DFT results

Mo3 S8 W1 [No. 44], (010) biaxial strain, ε = -1% by PBE+D3(BJ) → lattice constant a 3.118 Å, lattice constant b 24.25 Å, lattice constant c 5.401 Å, density 5.921 g/cm³, mean distance to the nearest neighbour 2.394 Å, shortest distance from S to its first shell of neighbours 2.392 Å